DFT results

amorphous Sc0.7Zr0.3O1.65 on GaN by dielectric-dependent PBE0 (remark: a learned potential made the glass) -> calculated insulator gap 5.825 eV
SiGe with an amorphous GeO2 overlayer by dielectric-dependent PBE0 (remark: a learned potential made the glass; this method failed its lab check) -> calculated insulator gap 6.645 eV
GaAs with an amorphous Al0.7Mg0.3O1.35 overlayer by dielectric-dependent PBE0 (remark: a learned potential made the glass; this method failed its lab check) -> calculated insulator gap 6.956 eV
GaN with an amorphous Al0.6Hf0.4O1.7 overlayer by dielectric-dependent PBE0 (remark: a learned potential made the glass) -> calculated insulator gap 6.812 eV
GaN with an amorphous Sm0.7Mg0.3O1.35 overlayer by dielectric-dependent PBE0 (remark: a learned potential made the glass; 4f levels left out) -> calculated insulator gap 5.322 eV
Si with an amorphous Ga0.6Hf0.4O1.7 overlayer by dielectric-dependent PBE0 (remark: a learned potential made the glass; this method failed its lab check) -> calculated insulator gap 5.329 eV
Ge with an amorphous La0.6Al0.4O1.5 overlayer by dielectric-dependent PBE0 (remark: a learned potential made the glass; this method failed its lab check) -> calculated insulator gap 5.968 eV
MoS2 monolayer with an amorphous AlYO3 overlayer by dielectric-dependent PBE0 (remark: a learned potential made the glass; this method failed its lab check) -> calculated insulator gap 6.418 eV
GaN with an amorphous Nb0.6Hf0.4O1.4N0.6 overlayer by dielectric-dependent PBE0 (remark: a learned potential made the glass) -> calculated insulator gap 3.409 eV
GaN with an amorphous Si0.8Y0.2O1.9 overlayer by dielectric-dependent PBE0 (remark: a learned potential made the glass) -> calculated insulator gap 8.545 eV
GaN with an amorphous Si0.8La0.2O1.16N0.5 overlayer by dielectric-dependent PBE0 (remark: a learned potential made the glass) -> calculated insulator gap 6.076 eV
GaN with an amorphous Sc0.7Si0.3ON0.43 overlayer by dielectric-dependent PBE0 (remark: a learned potential made the glass) -> calculated insulator gap 4.847 eV
Ge with an amorphous P0.9B0.1O2.4 overlayer by dielectric-dependent PBE0 (remark: a learned potential made the glass; this method failed its lab check) -> calculated insulator gap 9.626 eV
SiGe with an amorphous Sc0.7Tb0.3O1.5 overlayer by dielectric-dependent PBE0 (remark: a learned potential made the glass; this method failed its lab check; 4f levels left out) -> calculated insulator gap 5.734 eV
amorphous Hf0.6P0.4O1.6N0.4 on 4H-SiC by dielectric-dependent PBE0 (remark: a learned potential made the glass) -> calculated insulator gap 6.226 eV
GaN with an amorphous Sc0.9Ga0.1O1.5 overlayer by dielectric-dependent PBE0 (remark: a learned potential made the glass) -> calculated insulator gap 5.910 eV